DFT results

Bi2S3, sheet by DFT-PBEsol (remark: without LO-TO splitting) -> ω_max(Γ) 264 1/cm
Sc₄O₃S₃ [P2/m, #10] by SevenNet-l3i5 (machine-learned potential) (remark: without LO-TO splitting) -> ω_max(Γ) 475 1/cm
BaTaO3 [Pm-3m], on the lattice of BaCeO3 by DFT-r2SCAN -> average nearest-neighbor distance 2.405 Å, average of the 6 shortest interatomic distances from the Ta site 2.221 Å
MnZn₃SeTe₃ [Amm2, #38] by PET-OMat-S (machine-learned potential) -> Voigt–Reuss–Hill shear modulus 17.82 GPa, aggregate Young's modulus Y (VRH) 47.08 GPa, Poisson's ratio (Voigt–Reuss–Hill average) 0.321, longitudinal sound velocity vl (polycrystalline) 3.608 km/s, vt (polycrystal) 1.853 km/s, elastic-constant Debye temperature TD 202.2 K
TaNb3VN5 [R3m], at 4 GPa by DFT-PBEsol -> volume per atom 10.0 Å3/atom
Zr₂Rh₄AlSb [R3̄m, #166], -1% biaxial strain in the (0001) plane by DFT-r2SCAN -> volume per atom 16.4 Å3/atom
aluminum monosulfide [P6₃mc, #186], on the lattice of GaS by r²SCAN+D3(BJ)-ATM -> calculated band gap Eg 1.63 eV
MgSiAs₂O₈ [Amm2, #38], +1% uniaxial strain along [010] by PET-MAD-S 1.6 (machine-learned potential) -> volume per atom 11.2 Å3/atom
CsLiCoF4 [P4/mmm] by rVV10 (remark: not the ground state) -> volume per atom 16.3 Å3/atom
SrEu [Cmmm, #65] by DFT-PBEsol -> magnetic moment 0.00 μB/atom
CsAu₃Se₂ [P3̄m1, #164], -2.25% biaxial strain in the (10-10) plane by RPBE -> E_strain 0.780 meV atom⁻¹, average of the two in-plane principal stresses (tension taken as positive) -0.166 GPa
Nb₃TaO₈ [C222, #21] by PET-OMat-S (machine-learned potential) -> volume per atom 12.5 Å3/atom